Calculated properties

LiCa4P3N6 (space group Im-3m) | SCAN+rVV10 | average DOS within approximately ±0.4 eV of the Fermi level: 0.328 states/eV per atom
Nb2WMo (space group P4/mmm) | HSE | average DOS within approximately ±0.4 eV of the Fermi level: 0.594 states/eV per atom | highest Γ-point phonon frequency of the simulation cell: 273.5 cm-1
CrNi4 (space group I4/m) | HSE | average DOS within approximately ±0.4 eV of the Fermi level: 0.661 states/eV per atom | highest Γ-point phonon frequency of the simulation cell: 289.7 cm-1
PbSnFe2 (space group Imm2) | BEEF-vdW | average DOS within approximately ±0.4 eV of the Fermi level: 0.732 states/eV per atom | spin polarization near E_F: -25.54 % | largest atomic spin magnetic moment: 2.383 μ_B
Fe8SbAs3 (space group I4mm) | r²SCAN | average DOS within approximately ±0.4 eV of the Fermi level: 0.521 states/eV per atom | spin polarization near E_F: -30.99 % | highest Γ-point phonon frequency of the simulation cell: 307.9 cm-1 | largest atomic spin magnetic moment: 3.026 μ_B | energy relative to the composition-weighted average of Fe2As and Fe2Sb in their P4/nmm forms: 23.72 meV/atom
In8AgCuAu2 (space group I4/mmm) | BLYP | average DOS within approximately ±0.4 eV of the Fermi level: 0.397 states/eV per atom
GaPtCr4S8 (space group F-43m) | HSE (remark: doubtful: the run may have ended in a false, metastable or unconverged electronic or spin state) | average DOS within approximately ±0.4 eV of the Fermi level: 0.212 states/eV per atom | spin polarization near E_F: -61.04 %
RuNiPd8V2 (space group C2/m), +2.4% strain along [010], no Poisson relaxation | HISS | average DOS within approximately ±0.4 eV of the Fermi level: 0.626 states/eV per atom
HfZr5Rh4Cu2 (space group I4mm) | HSE | average DOS within approximately ±0.4 eV of the Fermi level: 0.602 states/eV per atom
CdZn3La6 (space group Amm2) | r²SCAN+SOC | average DOS within approximately ±0.4 eV of the Fermi level: 1.029 states/eV per atom | energy relative to the composition-weighted average of La3Zn2 and La3Cd2 in their I4/mmm forms: 8.562 meV/atom
RuOsSe4 (space group P21/c) | GGA-PBEsol | average DOS within approximately ±0.4 eV of the Fermi level: 0.433 states/eV per atom | Voigt–Reuss–Hill shear modulus: 108.7 GPa | Hill Young's modulus E_H: 269.1 GPa | highest Γ-point phonon frequency of the simulation cell: 278.0 cm-1 | energy relative to the composition-weighted average of RuSe2 and OsSe2 in their Pa-3 forms: -1.141 meV/atom | Poisson's ratio from the Hill-averaged bulk and shear moduli: 0.238
BiY6O12 (space group R-3), ε_[0001] = -1.6%, uniaxial | r²SCAN-L | average DOS within approximately ±0.4 eV of the Fermi level: 0.603 states/eV per atom
Ni3Ti2 (space group C2/m) | SOGGA11 | average DOS within approximately ±0.4 eV of the Fermi level: 0.989 states/eV per atom
Zr6AuSn (space group Pm-3) | GGA-PBEsol | average DOS within approximately ±0.4 eV of the Fermi level: 0.829 states/eV per atom | Voigt–Reuss–Hill shear modulus: 64.71 GPa | Hill Young's modulus E_H: 164.7 GPa | elastic stiffness constant C11: 235.9 GPa | elastic stiffness constant C12: 62.95 GPa | elastic stiffness constant C44: 53.21 GPa
L10 ZnPt (space group P4/mmm) | r²SCAN+SOC | average DOS within approximately ±0.4 eV of the Fermi level: 0.211 states/eV per atom
CuAgSrSi2 (space group F222) | GGA-PBEsol | average DOS within approximately ±0.4 eV of the Fermi level: 0.321 states/eV per atom | highest Γ-point phonon frequency of the simulation cell: 382.7 cm-1
Y4Te3Se5 (space group Fmm2) | GGA-PBEsol | average DOS within approximately ±0.4 eV of the Fermi level: 0.180 states/eV per atom | highest Γ-point phonon frequency of the simulation cell: 199.1 cm-1
CdZn3Sr2Ge2Si2 (space group C2) | SOGGA | average DOS within approximately ±0.4 eV of the Fermi level: 0.244 states/eV per atom
GaIr2Hf (space group Fmmm) | OFR2 | average DOS within approximately ±0.4 eV of the Fermi level: 0.226 states/eV per atom
ReNb2ZrS8 (space group P3m1), under biaxial strain of -0.8% in the (0001) plane | HSE06+D3(BJ) | average DOS within approximately ±0.4 eV of the Fermi level: 0.309 states/eV per atom | spin polarization near E_F: -32.70 % | largest atomic spin magnetic moment: 0.534 μ_B
In4AgAu (space group P4/mmm) | r²SCAN+SOC | average DOS within approximately ±0.4 eV of the Fermi level: 0.319 states/eV per atom
Ga5AlRu2Mn4 (space group I4mm) | r²SCAN (remark: not the ground state) | average DOS within approximately ±0.4 eV of the Fermi level: 0.514 states/eV per atom | spin polarization near E_F: -42.52 % | highest Γ-point phonon frequency of the simulation cell: 319.2 cm-1 | largest atomic spin magnetic moment: 3.641 μ_B
Hf3MoSi2 (space group P2/m) | WC (remark: doubtful: the average over energy may be far from the value at the Fermi level itself, and can even change the other way) | average DOS within approximately ±0.4 eV of the Fermi level: 0.580 states/eV per atom
BaInGe (space group Pnma) | GGA-PBEsol | average DOS within approximately ±0.4 eV of the Fermi level: 0.342 states/eV per atom